With HSEsol, we obtain for a (001)-oriented film of ScTiIr (roughly 8 angstroms thick, using the ordered phase's crystallographic axes, outermost scandium atoms replaced by lanthanum) a net magnetic moment of 0.26 μB/atom.